Computed values

formula	system	method	remark	result
amorphous indium gallium oxide with an atomic In:Ga ratio of 1:2	O atom (bonded to 1 In and 3 Ga; 2.75 Å from the defect) at an O vacancy (charge 0; the missing O was bonded to 3 In and 1 Ga; nearest metals In at 1.7 Å, Ga at 2.1 Å, In at 2.3 Å, In at 2.4 Å and Ga at 3.0 Å)	HSE06 on r2SCAN geometries	such values missed their lab check; a learned potential made the glass	nuclear quadrupole coupling constant C_Q of ¹⁷O -1.64 MHz
amorphous form of InGaZnO4	O atom (bonded to 2 In and 1 Ga; 2.56 Å from the defect) at interstitial H (charge +1; as a hydroxyl; nearest metals Ga at 2.6 Å, In at 2.7 Å, In at 2.7 Å, Ga at 3.0 Å and Zn at 3.4 Å)	LAK on r2SCAN geometries	such values missed their lab check; a learned potential made the glass; includes a lasting rearrangement of the glass	nuclear quadrupole coupling constant C_Q of ¹⁷O 3.91 MHz
amorphous Ga-Zn oxide (Ga:Zn = 1:2)	O atom (bonded to 1 Ga and 2 Zn; 2.89 Å from the defect) at an O vacancy holding two H (charge +2; as one H on metal and a hydroxyl; the missing O was bonded to 1 Ga and 3 Zn; nearest metals Zn at 1.7 Å, Zn at 2.0 Å, Zn at 2.9 Å, Ga at 3.0 Å and Zn at 3.1 Å)	LAK on r2SCAN geometries	such values missed their lab check; a learned potential made the glass; includes a lasting rearrangement of the glass	nuclear quadrupole coupling constant C_Q of ¹⁷O 4.89 MHz
In-Ga-Zn oxide (amorphous, 2:1:2 metal atomic ratio)	O atom (bonded to 2 In and 2 Ga at 1.89 to 2.48 Å), defect-free quenched configuration #7	r2SCAN meta-GGA	such values missed their lab check; a learned potential made the glass	nuclear quadrupole coupling constant C_Q of ¹⁷O 1.93 MHz; asymmetry parameter η of the electric field gradient tensor 0.45
In-Ga-Zn oxide (amorphous, 2:3:1 metal atomic ratio)	O atom (bonded to 3 Ga; 2.87 Å from the defect) at interstitial H (charge -1; as H on metal; nearest metals Ga at 1.5 Å, Ga at 2.4 Å, Ga at 2.8 Å, Ga at 3.1 Å and Ga at 3.3 Å)	HSE06 on r2SCAN geometries	such values missed their lab check; a learned potential made the glass; usually not the lowest form at this charge; includes a lasting rearrangement of the glass	nuclear quadrupole coupling constant C_Q of ¹⁷O 5.93 MHz
amorphous Ga-Zn oxide (Ga:Zn = 5:1)	O atom (bonded to 3 Ga; 2.15 Å from the defect) at interstitial H (charge -1; as a hydroxyl; nearest metals Ga at 2.4 Å, Ga at 2.5 Å, Zn at 2.8 Å, Ga at 2.9 Å and Ga at 3.0 Å)	r2SCAN meta-GGA	such values missed their lab check; a learned potential made the glass; metals trap two of the electrons; includes a lasting rearrangement of the glass	nuclear quadrupole coupling constant C_Q of ¹⁷O 4.99 MHz; asymmetry parameter η of the electric field gradient tensor 0.14
amorphous In-Ga-Zn oxide (In:Ga:Zn = 3:2:1)	O atom (bonded to 3 In and 1 Zn; 3.62 Å from the defect) at interstitial H (charge -1; as a hydroxyl; nearest metals Ga at 2.3 Å, In at 2.5 Å, Ga at 2.5 Å, In at 2.6 Å and In at 2.9 Å)	LAK on r2SCAN geometries	such values missed their lab check; a learned potential made the glass; metals trap two of the electrons, and in HSE06 such forms are almost never as stable as charge +1; includes a lasting rearrangement of the glass	nuclear quadrupole coupling constant C_Q of ¹⁷O 1.91 MHz
amorphous In-Ga-Zn oxide (In:Ga:Zn = 1:4:1)	O atom (bonded to 1 In, 1 Ga and 1 Zn; 2.76 Å from the defect) at interstitial H (charge +1; as a hydroxyl; nearest metals Ga at 2.4 Å, Ga at 2.4 Å, Ga at 2.8 Å, Zn at 3.0 Å and Ga at 3.1 Å)	HSE06 on r2SCAN geometries	such values missed their lab check; a learned potential made the glass	nuclear quadrupole coupling constant C_Q of ¹⁷O 4.41 MHz
In-Ga-Zn oxide (amorphous, 1:2:1 metal atomic ratio)	O atom (bonded to 2 Ga and 2 Zn; 3.81 Å from the defect) at interstitial H (charge -1; as a hydroxyl; nearest metals Zn at 2.3 Å, Zn at 2.4 Å, Ga at 2.6 Å, Zn at 2.8 Å and Ga at 3.1 Å)	LAK on r2SCAN geometries	such values missed their lab check; a learned potential made the glass; metals trap two of the electrons, and in HSE06 such forms are almost never as stable as charge +1; the sign means little, as η is near 1	nuclear quadrupole coupling constant C_Q of ¹⁷O 2.06 MHz
amorphous Ga-Zn oxide (Ga:Zn = 1:1)	O atom (bonded to 1 Ga and 2 Zn; 3.56 Å from the defect) at interstitial H (charge -1; as H on metal; nearest metals Zn at 1.6 Å, Ga at 2.1 Å, Ga at 2.4 Å, Zn at 3.0 Å and Zn at 3.1 Å)	HSE06 on r2SCAN geometries	such values missed their lab check; a learned potential made the glass; usually not the lowest form at this charge	nuclear quadrupole coupling constant C_Q of ¹⁷O 5.15 MHz
In-Ga-Zn oxide (amorphous, 1:3:2 metal atomic ratio)	O atom (bonded to 1 In, 1 Ga and 1 Zn at 1.88 to 2.08 Å), defect-free quenched configuration #8	HSE06 on r2SCAN geometries	such values missed their lab check; a learned potential made the glass	nuclear quadrupole coupling constant C_Q of ¹⁷O 3.02 MHz
amorphous indium zinc oxide with an atomic In:Zn ratio of 1:3	O atom (bonded to 2 In and 1 Zn; 3.68 Å from the defect) at interstitial H (charge -1; as a hydroxyl; nearest metals Zn at 2.3 Å, Zn at 2.5 Å, Zn at 2.7 Å, In at 2.7 Å and In at 2.7 Å)	HSE06 on r2SCAN geometries	such values missed their lab check; a learned potential made the glass; it may ionize in a larger cell; metals trap two of the electrons, and in HSE06 such forms are almost never as stable as charge +1	nuclear quadrupole coupling constant C_Q of ¹⁷O 4.20 MHz